Calculated properties

HfAu4Zn [P-1] was studied in DFT (LDA), where its electronic density of states near the Fermi level (within about 0.4 eV) equals 0.319 states/eV per atom.
Within r²SCAN+rVV10, Ti4S3Se3Te2 [P3m1] is found to have an electronic density of states near the Fermi level (within about 0.4 eV) of 0.413 states/eV per atom, a G_VRH of 19.79 GPa, a VRH Young's modulus of 49.83 GPa, a C11 of 110.2 GPa, a C12 of 27.25 GPa and a C13 of 10.78 GPa.
Within optB88-vdW, Ti3MoCo2 [P4/mmm] is found to have an electronic density of states near the Fermi level (within about 0.4 eV) of 0.974 states/eV per atom.
Sc3Pt2Al [Immm] was studied in optB88-vdW, where its electronic density of states near the Fermi level (within about 0.4 eV) equals 0.634 states/eV per atom.
Within DFT-r2SCAN, CaYAu2Li2 [Cm] is found to have an electronic density of states near the Fermi level (within about 0.4 eV) of 0.567 states/eV per atom, a highest zone-center phonon frequency of the computed cell of 389.2 cm-1 and an energy relative to the composition-weighted average of CaAuLi and YAuLi in their Imm2 forms of -7.806 meV per atom.
Within r²SCAN+rVV10, AgIn2NiBiSb [C2] is found to have an electronic density of states near the Fermi level (within about 0.4 eV) of 0.438 states/eV per atom and an energy relative to the composition-weighted average of AgIn2NiBi2 and AgIn2NiSb2 in their F222 forms of -3.191 meV per atom.
AlB6N4P3 [R3m] was studied in AM05, where its electronic density of states near the Fermi level (within about 0.4 eV) equals 0.038 states/eV per atom.
Within DFT-PBEsol, B7N4Sb3 [I-4m2] is found to have an electronic density of states near the Fermi level (within about 0.4 eV) of 0.198 states/eV per atom.
La6Zn4AlSn [I4/mmm] was studied in DFT-PBEsol, where its electronic density of states near the Fermi level (within about 0.4 eV) equals 0.851 states/eV per atom.
PbNbP2O8 [C2/m] was studied in DFT-r2SCAN (remark: doubtful: a missing or small moment may come from starting with too little spin, or none), where its electronic density of states near the Fermi level (within about 0.4 eV) equals 0.351 states/eV per atom.
Within rMS-RPBEl, TaAu [P4/nmm] (superlattice with 4/4 periodicity) is found to have an electronic density of states near the Fermi level (within about 0.4 eV) of 0.582 states/eV per atom.
titanium(II) telluride [Pnma] was studied in DFT-HSE06, where its electronic density of states near the Fermi level (within about 0.4 eV) equals 0.362 states/eV per atom and its highest zone-center phonon frequency of the computed cell equals 273.3 cm-1.
Within DFT-r2SCAN, SrLuCo4Ge4 [Cmmm] is found to have an electronic density of states near the Fermi level (within about 0.4 eV) of 0.564 states/eV per atom, a highest zone-center phonon frequency of the computed cell of 300.2 cm-1 and an energy relative to the composition-weighted average of LuCo2Ge2 and SrCo2Ge2 in their I4/mmm forms of 33.92 meV per atom.
ZrPdGa [Cm] was studied in SG4, where its electronic density of states near the Fermi level (within about 0.4 eV) equals 0.697 states/eV per atom.
MgYScPt2 [F222] was studied in DFT-PBEsol, where its electronic density of states near the Fermi level (within about 0.4 eV) equals 0.670 states/eV per atom and its highest zone-center phonon frequency of the computed cell equals 357.4 cm-1.
Y4Hf3ZrSb4 [C2/m] was studied in DFT-HSE06, where its electronic density of states near the Fermi level (within about 0.4 eV) equals 0.750 states/eV per atom.
Within DFT-PBEsol, LaAuAl [Imm2] (same cell size and shape as LaZnAl) is found to have an electronic density of states near the Fermi level (within about 0.4 eV) of 0.641 states/eV per atom, an orientationally averaged unscreened plasma frequency of 3.155 eV and a ρ0λ averaged over transport directions of 20.68 10⁻¹⁶ Ω m².
Within LAK, Fe2PdPt [I-4m2] is found to have an electronic density of states near the Fermi level (within about 0.4 eV) of 0.677 states/eV per atom, a spin polarization near the Fermi level of -66.89 % and a highest spin magnetic moment among all atomic sites of 3.317 μB.
YSc3C2 [R-3m] was studied in LDA (VWN), where its electronic density of states near the Fermi level (within about 0.4 eV) equals 0.835 states/eV per atom.
Within DFT-PBEsol, Sr8RuIr3 [Pm-3m] (+1% [111] uniaxial strain) is found to have an electronic density of states near the Fermi level (within about 0.4 eV) of 0.725 states/eV per atom, an energy relative to the unstrained structure of 0.181 meV per atom and a σ (uniaxial, tension positive) of 0.207 GPa.
Within DFT-HSE06, Hf2WPd [Cmmm] is found to have an electronic density of states near the Fermi level (within about 0.4 eV) of 0.549 states/eV per atom.
Within r²SCAN+D3(BJ), WReSe3Te [P3m1] is found to have an electronic density of states near the Fermi level (within about 0.4 eV) of 0.376 states/eV per atom, a spin polarization near the Fermi level of 29.46 % and a highest spin magnetic moment among all atomic sites of 0.768 μB.
Within DFT-HSE06, Ti2VZn [Cmmm] is found to have an electronic density of states near the Fermi level (within about 0.4 eV) of 0.903 states/eV per atom.
Within r²SCAN+D3(BJ), Cd5Se4Te [I4/m] is found to have an electronic density of states near the Fermi level (within about 0.4 eV) of 0.299 states/eV per atom.